the aqueous cleavage of the Si-N bond of SiF2-NH in the ring SiF2NH(SiH2NH) (a cluster model of silicon nitride) by HF2⁻, 3 further explicit waters, etchant at 1 mol/L, an alternative to the lowest path found, associative path
functional: PBE0-D3(BJ)/SMD//B3LYP-D4
remark: this method missed its lab check; ωB97M-V's Si-N barriers are far below those from measured etch rates
activation free energy at 25 °C (largest rise from the reactants or any earlier minimum): 31.6 kJ/mol

o-ZrO₂ (Pca2_1) anion-codoped with N (3.12% of the anion sites) and Cl (3.12% of the anion sites), stress-free, Zr32O60N2Cl2 cell, uniform polarization reversal with the polar and spacer layers swapping roles
functional: DFT (PBEsol)
remark: not checked against measurements
switching barrier Eb: 71.5 meV per formula unit
ΔE between final and initial polarization states, E_final − E_initial, with dopants kept on their original sites: 68.8 meV per formula unit
switched charge density along c divided by two (Ps): 41.1 μC/cm²